Relaxed structures from a DFT study of interstitial Ru in Al4Sb3As (P-43m)

They can include metastable forms and reference structures, such as a clean host or a free molecule. Learned potentials proposed many of the starting structures, and made any amorphous part.

A periodic cell (Al24As6RuSb18, charge +2), relaxed in r2SCAN+rVV10:
49
Lattice="-6.0351 -6.0351 6.0351 -6.0351 6.0351 6.0351 -6.0351 0 -12.0703" pbc="T T T"
Sb -9.014 -0.015 -9.042
Al -7.453 1.424 -7.451
Al -10.606 4.57 -7.484
Sb -9.079 -3.043 -5.996
As -6.032 -0.029 -6.032
Sb -9.034 3.007 -6.021
Al -10.655 -4.641 -4.632
Al -7.478 -1.459 -4.613
Al -13.462 -1.423 -4.603
Al -10.641 1.418 -4.62
Al -4.598 1.431 -4.623
Sb -3.022 -0.011 -3.057
Sb -11.995 -3.046 -3.023
Ru -9.036 -3.029 -3.031
Sb -6.075 -3.038 -3.03
Sb -9.046 -0.058 -3.023
Sb -15.057 -0.015 -3.007
Sb -12.06 3.008 -3.025
Al -10.615 -1.451 -1.43
Al -4.608 -1.413 -1.449
Al -13.486 1.432 -1.435
Al -7.441 1.417 -1.435
Al -10.636 4.589 -1.445
Sb -9.003 -3.047 -0.07
As -12.061 -0.025 -0.012
As -5.998 0.022 0.012
Sb -9.048 3.005 -0.03
Al -13.488 -1.445 1.441
Al -7.43 -1.427 1.42
Al -10.627 1.424 1.403
Al -7.469 4.572 1.424
Al -4.546 1.457 1.463
Sb -12.055 -3.03 3.007
Sb -6.019 -3.038 3.005
Sb -9.059 -0.02 2.982
Sb -15.079 0.053 3.015
Sb -6.022 3.015 3.005
Al -7.494 1.455 4.548
Al -7.482 -4.602 4.569
Al -10.587 -1.476 4.586
Al -4.614 -1.418 4.588
Al -13.446 1.394 4.609
Sb -8.999 -3.024 6.048
As -12.022 -0.035 6.042
As -6.048 0.021 6.004
Sb -9.072 3.014 5.995
As -6.047 6.001 6.006
Al -10.588 1.436 7.477
Al -7.483 4.562 7.461

A periodic cell (Al24As6RuSb18, charge +4), relaxed in r2SCAN+rVV10:
49
Lattice="-6.0351 -6.0351 6.0351 -6.0351 6.0351 6.0351 -6.0351 0 -12.0703" pbc="T T T"
Al -7.506 1.453 -7.544
Sb -8.93 -2.811 -6.058
As -5.995 0.14 -6.071
Sb -9.086 2.996 -6.088
As -12.106 0.009 -5.995
Al -10.555 -4.741 -4.736
Al -7.412 -1.195 -4.572
Al -10.632 1.45 -4.603
Al -4.592 1.533 -4.574
Sb -12.016 -3.148 -3.153
Sb -3.097 -0.02 -3.062
Sb -12.12 3.04 -3.067
Sb -15.068 -0.084 -3.014
Sb -9.092 0.066 -2.985
Al -10.584 -1.595 -1.591
Al -13.497 1.376 -1.543
Al -7.503 1.486 -1.444
Al -10.772 4.559 -1.41
Al -4.521 -1.282 -1.276
Sb -9.04 -2.968 0.046
As -11.948 0.005 -0.003
As -6.119 0.027 0.021
Sb -9.023 3.117 -0.043
Ru -14 1.059 1.04
Al -13.508 -1.535 1.341
Al -1.511 -1.432 1.4
Al -10.446 1.432 1.409
Al -7.476 -1.427 1.506
Al -4.612 1.435 1.462
Al -7.467 4.605 1.479
Sb -12.43 2.655 2.635
Sb -6.088 -3.089 3.035
Sb -3.049 -0.043 3.029
Sb -6.076 2.985 3.006
Sb -12.091 -2.957 3.052
Sb -9.033 -0.009 3.071
Sb -14.902 0.002 3.227
Al -4.764 -1.403 4.535
Al -4.622 4.538 4.538
Al -7.549 -4.63 4.61
Al -10.619 -1.43 4.628
Al -7.476 1.452 4.605
Al -13.374 1.477 4.856
Sb -9.086 -3.052 6.036
Sb -9.118 2.974 6.014
As -6.054 5.968 5.968
As -11.974 -0.017 6.166
Al -7.475 -1.512 7.449
Al -10.57 1.444 7.577

A periodic cell (Al24As6RuSb18, charge +4, atomic moments summing to 1.5 μB), relaxed in r2SCAN+rVV10 with forces of up to 0.16 eV/Å left:
49
Lattice="-6.0351 -6.0351 6.0351 -6.0351 6.0351 6.0351 -6.0351 0 -12.0703" pbc="T T T"
Al -7.522 1.454 -7.536
Sb -8.972 -2.815 -6.171
As -6.024 0.115 -6.062
Sb -9.067 3.018 -6.08
Al -10.533 -4.685 -4.685
Al -7.417 -1.251 -4.585
Al -10.619 1.45 -4.64
Al -4.588 1.493 -4.576
Sb -12.026 -3.135 -3.122
Sb -3.083 -0.048 -3.062
Sb -12.081 3.034 -3.092
Sb -15.051 -0.071 -2.997
Sb -9.109 0.027 -3.018
Al -10.624 -1.558 -1.55
Al -13.489 1.425 -1.538
Al -7.503 1.47 -1.477
Al -10.786 4.583 -1.42
Al -4.552 -1.308 -1.306
Sb -9.039 3.1 -0.072
Sb -9.058 -2.996 0.025
As -11.976 0.017 -0.013
As -6.125 0.019 0.005
Ru -13.981 1.181 1.128
Al -13.499 -1.51 1.374
Al -1.489 -1.426 1.396
Al -10.462 1.431 1.399
Al -4.615 1.425 1.45
Al -7.483 -1.445 1.485
Al -7.465 4.568 1.469
Sb -12.343 2.722 2.738
Sb -6.087 -3.089 3.026
Sb -12.058 -2.983 3.04
Sb -3.051 -0.051 3.027
Sb -6.058 2.982 3.017
Sb -9.04 -0.012 3.05
Sb -14.906 -0.06 3.243
Al -4.811 -1.364 4.535
Al -7.534 -4.646 4.612
Al -10.611 -1.438 4.623
Al -7.492 1.457 4.593
Al -4.612 4.555 4.55
Al -13.373 1.444 4.865
Sb -9.077 -3.061 6.032
Sb -9.123 2.982 6.012
As -6.022 5.996 5.996
As -6.103 0.026 6.078
As -11.965 -0.037 6.172
Al -7.485 -1.511 7.465
Al -10.557 1.434 7.581

A periodic cell (Al24As6RuSb18, charge +4, atomic moments summing to 2.9 μB), relaxed in r2SCAN+rVV10 with forces of up to 0.18 eV/Å left:
49
Lattice="-6.0351 -6.0351 6.0351 -6.0351 6.0351 6.0351 -6.0351 0 -12.0703" pbc="T T T"
Sb -9.054 -0.016 -9.049
Al -7.502 1.445 -7.492
Sb -9.067 -2.981 -6.079
As -6.021 0.042 -6.06
Sb -9.075 3.02 -6.065
Al -10.674 -4.643 -4.654
Al -7.463 -1.331 -4.615
Al -10.633 1.45 -4.627
Al -4.596 1.452 -4.575
Sb -12.087 -3.07 -3.065
Sb -3.027 -0.017 -3.05
Sb -12.087 3.019 -3.067
Sb -6.056 -3.018 -3.03
Sb -9.078 0.027 -3.038
Sb -6.035 3.018 -3.004
Al -10.541 -1.568 -1.557
Al -13.504 1.417 -1.524
Al -7.485 1.439 -1.46
Al -4.536 -1.346 -1.37
Al -10.735 4.503 -1.38
As -12.027 -0.061 -0.058
Sb -9.037 -3.044 0.019
As -6.075 0 -0.002
Sb -9.049 3.018 -0.022
Al -13.499 -1.515 1.404
Al -1.474 -1.443 1.415
Ru -13.562 1.384 1.388
Al -10.58 1.419 1.413
Al -4.613 1.436 1.436
Al -7.482 4.572 1.441
Al -7.482 -1.435 1.454
Sb -6.066 -3.066 3.028
Sb -9.079 -0.02 3.025
Sb -6.052 2.985 3.006
Sb -15.105 -0.047 3.065
Al -4.763 -1.322 4.491
Al -4.616 4.562 4.549
Al -7.516 -4.612 4.601
Al -10.616 -1.466 4.605
Al -7.507 1.457 4.574
Al -13.475 1.408 4.676
Sb -9.066 -3.046 6.035
Sb -9.101 2.991 6.02
As -6.049 5.99 5.99
As -12.04 -0.039 6.055
As -6.089 0.018 6.056
Al -7.498 -1.464 7.47
Al -10.63 1.44 7.493
Sb -9.075 -0.032 9.047

A periodic cell (Al24As6RuSb18), relaxed in r2SCAN+rVV10:
49
Lattice="-6.0351 -6.0351 6.0351 -6.0351 6.0351 6.0351 -6.0351 0 -12.0703" pbc="T T T"
Sb -9.166 0.008 -8.935
Al -7.437 1.503 -7.566
Al -10.689 -1.513 -7.399
Sb -9.002 -3.118 -6.061
As -6.026 0.001 -6.127
Sb -8.974 3.113 -6.08
As -12.084 0.005 -5.971
Al -10.716 -4.898 -4.883
Al -4.588 1.424 -4.669
Al -7.429 -1.485 -4.647
Al -10.571 1.51 -4.637
Al -13.478 -1.476 -4.487
Sb -11.914 -3.143 -3.159
Sb -8.987 0.018 -3.105
Sb -3.092 -0.024 -3.063
Sb -12.037 3.067 -3.091
Sb -15.07 -0.015 -2.913
Al -10.537 -1.5 -1.575
Al -13.359 1.464 -1.499
Al -7.447 1.452 -1.478
Al -10.575 4.618 -1.541
Al -4.603 -1.445 -1.411
Al -16.781 -1.155 -1.138
As -11.912 -0.026 -0.077
Sb -9.013 3.048 -0.052
Sb -9.017 -3.029 -0.041
Ru -14.841 -0.001 -0.01
As -6.038 0.027 0.036
As -0.504 0 0.027
Al -13.327 -1.472 1.431
Al -10.546 1.462 1.409
Al -7.482 -1.453 1.452
Al -7.472 4.561 1.49
Al -1.689 -1.51 1.55
Al -4.654 1.504 1.551
Sb -14.996 -0.009 2.902
Sb -11.963 -3.037 3.024
Sb -9.015 0.025 3.03
Sb -12.018 3.023 2.982
Sb -6.108 -3.043 3.079
Sb -5.986 3.142 3.179
Al -13.48 1.466 4.528
Al -7.737 -4.504 4.567
Al -10.62 -1.384 4.618
Al -7.463 1.478 4.628
Sb -9.138 -2.931 6.135
As -12.117 -0.002 6.053
Sb -9.161 2.929 6.084
Al -10.699 1.395 7.579

A periodic cell (Al24As6RuSb18, atomic moments summing to 1.7 μB), relaxed in r2SCAN+rVV10:
49
Lattice="-6.0351 -6.0351 6.0351 -6.0351 6.0351 6.0351 -6.0351 0 -12.0703" pbc="T T T"
Al -7.482 -1.444 -10.618
Sb -9.055 -0.001 -9.046
Al -7.484 1.424 -7.458
Sb -9.055 -3.025 -6.055
As -12.061 -6.024 -6.016
As -6.056 -0.028 -6.01
Sb -9.054 3.016 -6.036
Al -10.607 -4.57 -4.563
Al -7.507 -1.481 -4.56
Al -4.6 1.426 -4.587
Al -10.637 1.45 -4.596
Sb -12.096 -3.026 -3.01
Ru -9.048 -3.017 -3.018
Sb -9.051 0.021 -3.017
Sb -3.01 0.001 -3.016
Sb -12.076 3.016 -3.012
Al -10.595 -1.48 -1.47
Al -16.659 -1.441 -1.438
Al -4.583 -1.434 -1.439
Al -13.501 1.426 -1.444
Al -7.466 1.45 -1.435
Al -10.636 4.585 -1.43
Sb -9.046 -3.026 0.021
As -12.049 -0.028 -0.018
As -6.023 0.009 0.009
Sb -9.05 3.016 0.002
Al -13.501 -1.454 1.435
Al -7.466 -1.438 1.447
Al -10.618 1.425 1.428
Al -7.48 4.593 1.441
Al -4.577 1.46 1.459
Sb -12.061 -3.019 3.018
Sb -6.033 -3.019 3.02
Sb -15.085 -0.026 3.019
Sb -9.048 -0.001 3.014
Sb -12.041 3.011 3.014
Sb -6.034 3.028 3.02
Al -7.477 -4.588 4.594
Al -10.62 -1.443 4.587
Al -4.602 -1.436 4.593
Al -13.529 1.464 4.567
Al -7.49 1.46 4.581
Sb -9.049 -3.014 6.033
As -12.078 0.011 6.02
As -6.046 0.008 6.032
Sb -9.055 3.021 6.041
Al -7.485 -1.436 7.479
Al -10.625 1.447 7.48
Sb -9.058 0.002 9.055

A periodic cell (Al24As6RuSb18, charge -2), relaxed in r2SCAN+rVV10 with forces of up to 0.18 eV/Å left:
49
Lattice="-6.0351 -6.0351 6.0351 -6.0351 6.0351 6.0351 -6.0351 0 -12.0703" pbc="T T T"
Al -7.443 1.413 -7.593
Sb -9.065 -2.864 -6.079
As -5.99 -0.011 -6.135
Sb -9.025 2.823 -6.043
Al -10.564 -4.809 -4.965
Al -7.47 -1.377 -4.641
Al -10.613 1.312 -4.623
Al -4.588 1.414 -4.648
Al -13.529 -1.497 -4.476
Sb -11.923 -3.158 -3.16
Sb -12.019 3.029 -3.116
Sb -9.012 -0.017 -2.982
Sb -3.077 -0.022 -3.042
Sb -15.027 -0.003 -2.869
Al -10.55 4.624 -1.588
Al -10.605 -1.522 -1.513
Al -4.635 -1.445 -1.426
Al -7.479 1.476 -1.434
Al -13.438 1.613 -1.413
Al -16.565 -1.217 -1.013
As -11.968 -0.022 -0.07
Sb -9.025 -3.048 -0.02
Ru -14.658 0.047 0.027
As -6.068 0.023 0.036
As -0.375 0.002 -0.001
Sb -9.031 3.073 -0.016
Al -13.447 -1.605 1.338
Al -10.602 1.446 1.394
Al -7.492 -1.471 1.465
Al -1.613 -1.513 1.47
Al -4.672 1.517 1.507
Al -7.447 4.557 1.516
Sb -14.971 -0.002 2.878
Sb -12.011 -3.036 3.015
Sb -9.039 0.038 3.013
Sb -3.099 0.012 2.993
Sb -12.066 3.036 2.961
Sb -6.068 -3.005 3.1
Sb -5.937 3.15 3.203
Al -13.493 1.44 4.53
Al -7.673 -4.524 4.576
Al -10.639 -1.383 4.596
Al -4.654 -1.322 4.647
Al -7.508 1.515 4.601
Sb -9.149 -2.947 6.088
As -12.098 0.01 6.073
As -6.184 -0.005 6.077
Sb -9.188 2.949 6.069
Al -10.659 1.381 7.625

A periodic cell (Al24As6RuSb18, charge -2, atomic moments summing to 1.1 μB), relaxed in r2SCAN+rVV10:
49
Lattice="-6.0351 -6.0351 6.0351 -6.0351 6.0351 6.0351 -6.0351 0 -12.0703" pbc="T T T"
Al -7.45 1.475 -7.571
Al -10.654 -1.456 -7.411
Sb -9.008 -3.045 -6.068
As -6.045 0.004 -6.11
Sb -8.974 3.041 -6.069
As -12.102 -0.003 -5.996
Al -10.628 -4.901 -4.897
Al -4.602 1.428 -4.66
Al -10.561 1.451 -4.65
Al -7.476 -1.434 -4.639
Al -13.487 -1.481 -4.52
Sb -11.925 -3.152 -3.169
Sb -3.097 -0.034 -3.071
Sb -12.011 3.066 -3.103
Sb -15.056 -0.004 -2.983
Sb -9.019 0.008 -3.038
Al -10.608 -1.503 -1.544
Al -13.398 1.491 -1.522
Al -10.576 4.617 -1.497
Al -4.622 -1.459 -1.423
Al -7.471 1.455 -1.441
Al -16.652 -1.129 -1.126
As -11.959 -0.026 -0.054
Sb -9.04 -3.015 -0.021
Ru -14.723 0.026 0.011
As -6.054 0.01 0.04
As -0.429 0.011 -0.013
Sb -9.025 3.033 -0.005
Al -10.59 1.451 1.424
Al -13.392 -1.499 1.463
Al -7.491 -1.466 1.47
Al -1.628 -1.486 1.503
Al -4.671 1.504 1.524
Al -7.453 4.541 1.503
Sb -11.989 -3.051 3.044
Sb -15.026 -0.012 2.964
Sb -9.036 0.026 3.039
Sb -12.062 3.026 2.982
Sb -6.078 -3.035 3.076
Sb -3.111 0.011 3.066
Sb -5.946 3.142 3.188
Al -7.713 -4.521 4.543
Al -10.632 -1.397 4.625
Al -13.513 1.463 4.554
Al -7.467 1.488 4.61
Sb -9.133 -2.961 6.105
As -12.122 0.009 6.057
Sb -9.146 2.959 6.056
Al -10.673 1.403 7.544

A periodic cell (Al24As6RuSb18, charge -1, atomic moments summing to 0.9 μB), relaxed in r2SCAN+rVV10:
49
Lattice="-6.0351 -6.0351 6.0351 -6.0351 6.0351 6.0351 -6.0351 0 -12.0703" pbc="T T T"
Al -7.443 1.478 -7.566
Al -10.671 -1.478 -7.415
Sb -9.013 -3.048 -6.063
As -6.03 0 -6.108
Sb -8.976 3.041 -6.072
As -12.095 0.004 -5.992
Al -10.647 -4.885 -4.895
Al -4.599 1.429 -4.657
Al -7.46 -1.453 -4.634
Al -10.573 1.478 -4.639
Al -13.483 -1.482 -4.514
Sb -11.924 -3.153 -3.165
Sb -9.017 0.01 -3.059
Sb -3.091 -0.023 -3.067
Sb -12.029 3.065 -3.093
Sb -15.056 -0.007 -2.964
Al -10.585 -1.506 -1.546
Al -13.401 1.495 -1.505
Al -7.471 1.451 -1.457
Al -10.576 4.616 -1.511
Al -4.614 -1.442 -1.425
Al -16.682 -1.157 -1.133
As -11.956 -0.026 -0.062
Sb -9.03 -3.018 -0.021
Ru -14.753 0.012 0.004
As -6.046 0.025 0.036
As -0.439 0.002 0.001
Sb -9.026 3.037 -0.017
Al -10.585 1.447 1.417
Al -13.385 -1.495 1.453
Al -7.485 -1.453 1.465
Al -1.65 -1.5 1.511
Al -4.648 1.505 1.534
Al -7.462 4.556 1.498
Sb -11.987 -3.038 3.037
Sb -15.022 -0.007 2.95
Sb -9.026 0.03 3.034
Sb -12.053 3.022 2.99
Sb -6.084 -3.042 3.067
Sb -3.113 0.004 3.088
Sb -5.956 3.147 3.179
Al -13.51 1.456 4.549
Al -7.706 -4.521 4.555
Al -10.627 -1.388 4.619
Al -7.461 1.491 4.613
Sb -9.13 -2.95 6.106
As -12.118 0.002 6.054
Sb -9.158 2.949 6.06
Al -10.674 1.39 7.555

A periodic cell (Al24As6RuSb18, charge +1, atomic moments summing to 0.9 μB), relaxed in r2SCAN+rVV10 with forces of up to 0.13 eV/Å left:
49
Lattice="-6.0351 -6.0351 6.0351 -6.0351 6.0351 6.0351 -6.0351 0 -12.0703" pbc="T T T"
Sb -9.057 -0.023 -9.024
Al -10.63 4.593 -7.459
Al -7.515 1.423 -7.431
Sb -9.083 -3.032 -5.963
As -6.057 -0.02 -6.021
Sb -9.072 3.018 -5.995
Al -10.69 -4.573 -4.557
Al -7.45 -1.488 -4.562
Al -10.658 1.419 -4.585
Al -4.604 1.443 -4.631
Al -13.517 4.58 -4.579
Sb -3.013 0.019 -3.051
Sb -12.133 -3.027 -2.996
Ru -9.045 -3.022 -3.019
Sb -9.051 -0.063 -3.018
Sb -15.09 0.019 -2.983
Sb -12.071 3.017 -2.993
Al -10.65 -1.485 -1.469
Al -4.562 -1.415 -1.441
Al -13.499 1.442 -1.4
Al -7.446 1.417 -1.445
Al -10.634 4.614 -1.433
Sb -9.019 -3.033 -0.072
As -12.047 -0.02 -0.009
As -5.999 0.014 0.005
As -0.016 0.002 0.011
Sb -9.034 3.018 -0.037
Al -13.503 -1.424 1.438
Al -7.44 -1.435 1.415
Al -10.587 1.424 1.402
Al -7.473 4.59 1.426
Al -4.572 1.457 1.474
Sb -12.067 -3.021 2.999
Sb -6.033 -3.024 3.02
Sb -9.045 -0.025 2.992
Sb -15.086 0.064 3.017
Sb -12.005 3.009 3.002
Sb -6.035 3.032 3.019
Al -7.488 -4.586 4.59
Al -10.619 -1.455 4.584
Al -4.627 -1.431 4.625
Al -13.446 1.459 4.562
Al -7.495 1.457 4.566
Sb -9.05 -3.017 6.041
As -12.051 0.001 6.028
As -6.071 0.014 6.037
Sb -9.053 3.019 6.033
Al -7.505 -1.418 7.483
Al -10.614 1.45 7.485

A periodic cell (Al24As6RuSb18, charge +3, atomic moments summing to 0.7 μB), relaxed in r2SCAN+rVV10:
49
Lattice="-6.0351 -6.0351 6.0351 -6.0351 6.0351 6.0351 -6.0351 0 -12.0703" pbc="T T T"
Al -7.501 1.463 -7.54
Sb -8.923 -2.803 -6.132
As -6.008 0.137 -6.054
Sb -9.068 3.011 -6.083
Al -10.522 -4.682 -4.729
Al -7.436 -1.221 -4.596
Al -10.61 1.453 -4.617
Al -4.569 1.519 -4.582
Sb -12.006 -3.137 -3.137
Sb -3.081 -0.035 -3.063
Sb -12.088 3.025 -3.077
Sb -15.064 -0.068 -3.003
Sb -9.083 0.052 -2.996
Al -10.601 -1.56 -1.569
Al -13.513 1.43 -1.529
Al -7.511 1.493 -1.453
Al -10.782 4.591 -1.425
Al -4.534 -1.286 -1.288
Sb -9.047 3.114 -0.053
Sb -9.04 -2.97 0.026
As -11.962 -0.019 -0.01
As -6.121 0.032 0.023
Ru -14.022 1.042 1.047
Al -13.504 -1.54 1.399
Al -1.495 -1.429 1.42
Al -10.47 1.424 1.398
Al -7.489 -1.437 1.499
Al -4.6 1.435 1.466
Al -7.466 4.581 1.468
Sb -12.443 2.648 2.631
Sb -6.088 -3.081 3.03
Sb -12.056 -2.994 3.046
Sb -3.053 -0.047 3.043
Sb -6.063 2.988 3.018
Sb -9.036 0.001 3.064
Sb -14.918 -0.07 3.237
Al -7.542 -4.632 4.61
Al -10.616 -1.435 4.621
Al -4.771 -1.413 4.558
Al -7.483 1.456 4.607
Al -4.616 4.555 4.555
Al -13.408 1.449 4.826
Sb -9.076 -3.044 6.04
Sb -9.117 2.988 6.02
As -6.041 5.994 5.994
As -6.077 0.018 6.079
As -11.983 -0.02 6.154
Al -7.472 -1.504 7.469
Al -10.574 1.438 7.572

A periodic cell (Al24As6RuSb18, charge +3, atomic moments summing to 2.2 μB), relaxed in r2SCAN+rVV10 with forces of up to 0.20 eV/Å left:
49
Lattice="-6.0351 -6.0351 6.0351 -6.0351 6.0351 6.0351 -6.0351 0 -12.0703" pbc="T T T"
Al -7.497 1.448 -7.518
Sb -9.012 -2.819 -6.215
Sb -9.066 3.02 -6.084
As -6.035 0.075 -6.03
Al -10.499 -4.709 -4.697
Al -7.453 -1.351 -4.593
Al -10.608 1.445 -4.629
Al -4.588 1.471 -4.556
Sb -12.013 -3.141 -3.123
Sb -12.085 3.017 -3.086
Sb -15.057 -0.074 -3.001
Sb -9.085 0.013 -3.022
Sb -3.065 -0.035 -3.017
Al -10.605 -1.56 -1.553
Al -13.507 1.415 -1.518
Al -7.504 1.462 -1.458
Al -4.652 -1.441 -1.447
Al -10.789 4.566 -1.414
Sb -9.065 -3.018 0.023
As -11.98 0.024 -0.004
As -6.089 -0.004 -0.024
Sb -9.05 3.09 -0.048
Ru -13.918 1.276 1.186
Al -13.521 -1.481 1.37
Al -1.485 -1.439 1.407
Al -4.615 1.417 1.423
Al -10.522 1.459 1.438
Al -7.489 -1.434 1.455
Al -7.477 4.593 1.473
Sb -12.171 2.901 2.939
Sb -6.094 -3.08 3.007
Sb -12.08 -2.98 3.033
Sb -9.046 -0.005 3.038
Sb -3.04 -0.027 3.024
Sb -6.066 2.969 2.994
Sb -14.939 -0.073 3.238
Al -4.818 -1.348 4.504
Al -4.623 4.541 4.535
Al -7.515 -4.634 4.611
Al -10.617 -1.438 4.612
Al -7.513 1.47 4.602
Al -13.4 1.423 4.816
Sb -9.071 -3.048 6.026
Sb -9.113 3.022 6.014
As -6.013 5.99 6.001
As -6.099 0.033 6.072
As -11.974 -0.026 6.155
Al -7.474 -1.513 7.466
Al -10.547 1.447 7.557

A periodic cell (Al24As6RuSb18, charge +1, atomic moments summing to 0.9 μB), relaxed in r2SCAN+rVV10 with forces of up to 0.25 eV/Å left:
49
Lattice="-6.0351 -6.0351 6.0351 -6.0351 6.0351 6.0351 -6.0351 0 -12.0703" pbc="T T T"
Al -7.491 1.411 -7.457
As -6.035 -0.059 -6.065
Sb -9.1 -3.042 -6.002
Sb -9.115 2.953 -5.968
Al -4.565 1.385 -4.653
Al -10.679 -4.649 -4.588
Al -7.501 -1.444 -4.597
Al -10.765 1.384 -4.626
Sb -3.021 -0.051 -3.053
Sb -12.095 -3.044 -3.006
Sb -9.109 0.048 -3.046
Sb -12.153 2.958 -3.023
Ru -9.019 2.995 -2.983
Al -4.597 -1.485 -1.472
Al -7.441 1.444 -1.493
Al -10.66 4.504 -1.483
Al -10.656 -1.449 -1.446
Al -13.588 1.403 -1.417
Sb -9.055 -3.043 -0.051
As -12.131 -0.048 -0.007
As -6.055 -0.036 -0.038
As -0.054 -0.025 -0.002
Sb -9.041 2.973 -0.05
Al -7.5 -1.479 1.417
Al -1.497 -1.454 1.447
Al -10.677 1.407 1.394
Al -4.614 1.409 1.43
Al -7.454 4.57 1.413
Al -13.506 -1.511 1.478
Sb -12.001 -3.055 2.984
Sb -6.058 -3.046 2.996
Sb -15.096 -0.068 3.025
Sb -9.081 -0.014 2.963
Sb -3.052 -0.013 3.037
Sb -12.09 2.994 2.986
Sb -6.045 2.981 3.01
Al -7.512 -4.612 4.558
Al -10.606 -1.454 4.58
Al -4.621 -1.49 4.582
Al -13.494 1.403 4.584
Al -7.531 1.423 4.552
Al -4.638 4.57 4.617
Sb -9.078 -3.061 6.025
As -6.114 -0.058 5.995
As -12.054 -0.026 6.019
Sb -9.074 2.988 6.029
Al -7.523 -1.496 7.485
Al -10.632 1.418 7.487
Sb -9.087 -0.05 9.068

A periodic cell (Al24As6RuSb18, atomic moments summing to 1.7 μB), relaxed in r2SCAN+rVV10 with forces of up to 0.14 eV/Å left:
49
Lattice="-6.0351 -6.0351 6.0351 -6.0351 6.0351 6.0351 -6.0351 0 -12.0703" pbc="T T T"
Sb -9.035 -0.018 -9.056
Al -7.464 1.447 -7.508
Sb -9.045 -3.025 -6.057
As -6.034 -0.012 -6.055
Sb -9.044 3.006 -6.06
Al -10.621 -4.588 -4.606
Al -13.497 -1.452 -4.603
Al -7.48 -1.458 -4.607
Al -10.61 1.434 -4.613
Al -4.605 1.447 -4.601
Al -13.494 4.557 -4.607
Sb -3.018 -0.014 -3.059
Sb -12.058 -3.02 -3.035
Sb -9.047 -0.011 -3.038
Sb -12.056 3 -3.037
Sb -6.045 3.016 -3.036
Al -4.589 -1.46 -1.459
Al -10.617 -1.449 -1.462
Al -13.517 1.439 -1.47
Al -7.49 1.45 -1.471
Al -10.618 4.582 -1.466
Sb -9.061 -3.031 -0.018
As -12.069 -0.005 -0.017
As -6.059 -0.016 -0.019
Ru -2.959 -0.018 -0.013
Sb -9.057 3.013 -0.014
Al -13.522 -1.45 1.423
Al -7.494 -1.472 1.437
Al -10.623 1.442 1.434
Al -4.58 1.424 1.42
Al -7.469 4.563 1.432
Sb -6.033 -3.033 2.993
Sb -15.089 -0.006 2.998
Sb -9.055 -0.011 2.998
Sb -12.071 3.01 3.006
Sb -6.018 2.991 2.99
Al -7.471 -4.59 4.557
Al -10.633 -1.455 4.564
Al -4.587 -1.469 4.561
Al -13.523 1.439 4.57
Al -7.463 1.426 4.557
Al -4.576 4.565 4.552
Sb -9.044 -3.002 6.015
As -12.079 -0.013 6.015
As -6.018 -0.012 6.011
Sb -9.044 2.971 6.012
Al -10.631 1.427 7.465
Sb -9.045 -0.01 9.028
As -12.052 -0.013 12.042

A periodic cell (Al24As6RuSb18, atomic moments summing to 1.7 μB), relaxed in r2SCAN+rVV10 with forces of up to 0.11 eV/Å left:
49
Lattice="-6.0351 -6.0351 6.0351 -6.0351 6.0351 6.0351 -6.0351 0 -12.0703" pbc="T T T"
Al -7.465 1.44 -7.493
Sb -9.048 -2.986 -6.042
As -6.023 0.001 -6.036
Sb -9.047 2.985 -6.04
Al -10.615 -4.591 -4.597
Al -13.506 -1.458 -4.59
Al -7.469 -1.438 -4.583
Al -10.633 1.442 -4.587
Al -4.578 1.449 -4.592
Sb -12.059 -3.027 -3.026
Sb -6.027 -3.006 -3.015
Sb -9.053 0.002 -3.02
Sb -3.014 0.003 -3.021
Sb -12.073 3.015 -3.022
Al -10.617 -1.457 -1.458
Al -13.511 1.455 -1.457
Al -7.485 1.451 -1.451
Al -10.629 4.58 -1.452
Al -4.582 -1.437 -1.444
Sb -9.046 -3.016 -0.003
Ru -15.043 -0.004 -0.005
As -12.058 0 -0.006
As -6.035 0.008 -0.001
As -0.015 -0.002 -0.003
Sb -9.05 3.022 -0.004
Al -7.486 -1.437 1.442
Al -4.586 1.454 1.448
Al -7.482 4.59 1.445
Al -13.504 -1.463 1.451
Al -10.624 1.461 1.45
Sb -12.06 -3.021 3.018
Sb -6.044 -3.009 3.014
Sb -15.077 -0.004 3.035
Sb -9.058 0.004 3.014
Sb -3.017 0.002 3.013
Sb -6.038 3.018 3.019
Al -7.486 -4.577 4.58
Al -10.619 -1.441 4.588
Al -4.599 -1.439 4.576
Al -7.49 1.449 4.586
Al -13.503 1.46 4.583
Al -4.588 4.582 4.587
Sb -9.055 -3.013 6.034
As -12.071 0.002 6.034
As -6.044 0.001 6.03
Sb -9.058 3.017 6.034
Al -10.637 1.46 7.486
Al -7.489 4.579 7.486
Sb -9.053 -0.002 9.027
